At the DFT-r2SCAN level, hexagonal Hf$_{6}$Sn$_{2}$B [No. 189] shows a calculated band gap with SOC of 0.00 eV.

At the DFT-HSE06 level, orthorhombic BaInSb [No. 62] shows a calculated band gap with SOC of 0.00 eV.